First-principles data

tetragonal Ti2Mn2Rh2GeSi (#115) | r2SCAN | mean atoms-in-molecules (AIM) basin volume for Ti: 8.8 Å³ | mean atoms-in-molecules (AIM) basin volume for Mn: 12.0 Å³ | mean atoms-in-molecules (AIM) basin volume for Rh: 17.1 Å³ | mean atoms-in-molecules (AIM) basin volume for Ge: 14.0 Å³ | mean atoms-in-molecules (AIM) basin volume for Si: 12.7 Å³
rhombohedral Rb3Tl3HgF8 (#166) | r2SCAN | mean atoms-in-molecules (AIM) basin volume for Rb: 25.5 Å³ | mean atoms-in-molecules (AIM) basin volume for Tl: 29.9 Å³ | mean atoms-in-molecules (AIM) basin volume for Hg: 18.6 Å³ | mean atoms-in-molecules (AIM) basin volume for F: 16.3 Å³
rhombohedral LaAc3S6 (#148) | r²SCAN+rVV10 | mean atoms-in-molecules (AIM) basin volume for La: 21.2 Å³ | mean atoms-in-molecules (AIM) basin volume for Ac: 26.4 Å³ | mean atoms-in-molecules (AIM) basin volume for S: 37.2 Å³
tetragonal SrSn8 (#139) | r2SCAN | mean atoms-in-molecules (AIM) basin volume for Sr: 21.1 Å³ | mean atoms-in-molecules (AIM) basin volume for Sn: 29.6 Å³